In2O5P in P-1, No. 2 / r2SCAN+rVV10 / energy of formation -2.15 eV/atom
trigonal kalsilite (AlKSiO4) / r2SCAN+rVV10 / energy of formation -3.06 eV/atom; vs expt.: AlKSiO4 (kalsilite, P63): formation enthalpy = -2114.5 kJ/mol (298 K)